DFT results

compound	space group	case	method	remark	average electron effective mass [m0]
TiSiO4	F-43m	+3.6% shear strain between [110] and [001]	PW91	doubtful	3.79
Sc$_2$Ge$_2$Se$_5$	-	atomically thin sheet, -1% equibiaxial in-plane strain	LDA	doubtful	0.17